DFT results

r2SCAN ΔSCF on r2SCAN+rVV10 geometries run on Ru(0001) slab with an ordered (2×2) overlayer of O adatoms in threefold hcp positions (¼ monolayer), C atom (in C11H13Hf; bonded to H, 2 C and Hf; one of 10 alike) of reacted HfCp2Me2 (split into C11H13Hf (on O) and CH3 (on Ru)), surface coverage 0.99 nm⁻² (remark: its lab check passed, but had no case like this; other products may be lower) finished: C 1s core-electron binding energy (CEBE) from EF on a scale anchored to one measured line = 284.72 eV
PBEsol ΔSCF on r2SCAN+rVV10 geometries run on α-cristobalite SiO2(101) with 4.9 single silanols per nm², C atom (in C9H22N3, which has no bond to the surface; bonded to H, N and 2 C; one of 2 alike) of reacted N,N'-diisopropyl-N'',N''-dimethylguanidine (turned into C9H22N3 (with H from the slab, with no bond to the surface)), coverage 0.61 per nm² (remark: its lab check passed, but had no case like this; other products may be lower) finished: C 1s XPS binding energy referred to the vacuum level of the surface before adsorption and calibrated to a single measured peak = 292.16 eV